First-principles data

r2SCAN+rVV10 predicts that the band of the Si-O stretch of OH bonded to Si (mixed with the bend of OH bonded to Si; motion of the slab's own bonds; the lower in wavenumber of 2 such; one mode per cell) at the reacting site after the step O-H* + O-Ru(EtCp)* → (O)2Ru* + EtCpH (earlier: Ru(EtCp)(dmpd) binds at O-H and loses dmpd as Hdmpd; dmpd = 2,4-dimethylpentadienyl) on amorphous SiO<sub>2</sub> with 4.1 OH/nm² (1.5 nm² cell) (remark: not checked against measurements; one small patch, and a learned potential made the glass; the product may have lower forms) has an infrared intensity (per cell, field normal to the surface) of 70 km/mol.